According to B2GP-PLYP-D3(BJ)//ωB97X-D3(BJ), the gas-phase ion-pair dissociation e⁻ + MoOS2 → MoS2⁺ + O⁻ + e⁻ (remark: not checked against measurements; the double hybrid and the other functionals disagree; spin-contaminated) has a thermochemical threshold Eth(0 K) of 13.26 eV.

At the CCSD(T)//PBE0-D3(BJ) level, the gas-phase reaction Ge2H6 + NH3 → GeH3(NH2) + GeH4 (remark: not checked against measurements; the barrier from the reactants' complex may be much higher) shows a one-step activation enthalpy at 298 K relative to the separated reactants of 187.2 kJ mol⁻¹.

At the HSE06 on r2SCAN geometries level, an O atom (bonded to 2 Ga and 1 Zn at 1.83 to 1.93 Å) in underdense amorphous InGaZnO4 of density 5.24 g/cm³ (quenched sample no. 3, free of defects) (remark: such values missed their lab check; a learned potential made the glass) shows a ¹⁷O NMR quadrupolar coupling parameter C_Q of 4.33 MHz.

According to a collision-limit estimate on PBE0-D3(BJ), the gas-phase reaction InF3(C2H4) → InF3 + C2H4 (remark: not checked against measurements) has a common logarithm of an upper bound on the high-pressure-limit rate constant in s⁻¹ at 200 °C of 8.0, a common logarithm of an upper bound on the high-pressure-limit rate constant in s⁻¹ at 300 °C of 9.4 and a common logarithm of an upper bound on the high-pressure-limit rate constant in s⁻¹ at 400 °C of 10.3.

According to HSE, V_O with added H near the a-Al2O3/a-In3GaZn2O8 interface (in the amorphous Al2O3, 0.4 Å away from interface 2) (remark: one site in one model; the passivant doesn't stay bonded at the defect; its depth differs with its charge) has an integrated spin density in charge state +3 of 0.00 μ_B, a nearest-neighbor distance of the H atom, to O, charge state +3 of 0.965 Å and an IAO charge on the hydrogen atom (q = +3) of 0.40 e.

At the ωB97M-V//ωB97X-D3(BJ) level, gaseous Ta(CF3)F4 (name: tetrafluoro(trifluoromethyl)tantalum) shows a cation relaxation energy (E_relaxed − E_neutral geometry) of -2.19 eV and an E(anion//anion) − E(anion//neutral) of -1.06 eV.

According to RPBE on r2SCAN geometries, Ge_Si in orthorhombic nickel monosilicide (Pnma) (chemical potentials bounded by the elemental phases or spontaneous vacancy formation, competing compounds not considered) (remark: not checked against measurements) has a solution energy of Ge under Ni-rich conditions, relative to bulk Ge of -0.44 eV and a solution energy of Ge under Si-rich conditions, relative to bulk Ge of 0.48 eV.

At the r2SCAN-D4//PBE0-D3(BJ) level, the gas-phase reaction In(NEt2)3 → In(NHEt)(NEt2)2 + C2H4 (remark: not checked against measurements) shows an enthalpy of activation, ΔH‡, at T = 298 K for one step of 233.6 kJ mol⁻¹.

According to HSE, V_Ga near the interface of pseudomorphic Al0.5Ga0.5N on GaN(0001) (6.0 Å deep in Al0.5Ga0.5N, from interface 2 (N-polar (000-1) GaN against Al0.5Ga0.5N), 4-fold N coordinated) (remark: one site in one model) has an integrated spin density in charge state -1 of 2 μ_B, a shortest distance between N atoms on opposite sides of the vacancy, charge state -1 of 3.47 Å and a Hirshfeld spin population of the most spin-polarized atom, N, charge state -1 of 0.72 μ_B.

At the RPBE on r2SCAN+rVV10 geometries level, single Ca atom on suspended single-layer 1H-WS2 with one V_S in the top face (remark: not checked against measurements; assumes that the spin changes freely) shows a penetration barrier from above, relative to the landing site of 8.83 eV and a penetration barrier from below, relative to the landing site of 7.51 eV.

According to HSE, Ti2InC (P63/mmc) (r2SCAN structure) has a Fermi velocity averaged over the Fermi surface of 6.63 ×10⁵ m/s.

According to harmonic transition-state theory on optB88-vdW//rev-vdW-DF2, NH* + O* → N* + OH* on Ni2Si(100) (δ phase, Ni termination, cell axes b < a < c) (remark: the same calculation in rev-vdW-DF2 missed its lab check on barriers) has a log10 of the forward rate constant in site⁻¹ s⁻¹ at 200 °C and unit coverages of 5.5, a log10 of the forward rate constant in site⁻¹ s⁻¹ at 300 °C and unit coverages of 6.8, a log10 of the forward rate constant in site⁻¹ s⁻¹ at 400 °C and unit coverages of 7.7 and a 300 °C reverse rate constant per site at unit coverages, log10(k/s⁻¹) of 10.9.